Calculated properties

Calculations on orthorhombic TiNi2Zn2SiO8 in No. 44 with PBE+U (remark: doubtful: it includes the strain energy of another functional's geometry) yield a ΔH_mix relative to Ni4TiSiO8 (F-43m) and Zn4TiSiO8 (F-43m) of 0.241 meV per atom.